{"formula": "quartz (O2Si)", "sg": "P3_221", "case": "Ga(Si)–B(Si) pair, charge -1, spin 1/2, about C1 symmetry, nucleus: O with 1 B at 1.53 Å and 1 Ga at 1.91 Å, with the most spin", "xc": "HSE06 hybrid DFT", "net p spin on the atom (in its PAW sphere) [electrons]": 0.691}
{"formula": "p(2×2)-O/Ir(111) (0.25 ML, fcc hollow)", "case": "I atom (bonded to Hf, and to 3 Ir of the surface) of intact adsorbed HfI4, at a coverage of 0.98/nm²", "xc": "PBEsol ΔSCF on r²SCAN+rVV10 geometries", "remark": "not checked against measurements; partly dissociated, with a bond stretched by over 18%; at best metastable, as a reacted form is lower; a bond of the surface opens", "core-level I 3d5/2 binding-energy shift (relative to I bonded to Hf in gaseous HfI4, after adding the adsorbate-free surface's work function) [eV]": -0.82}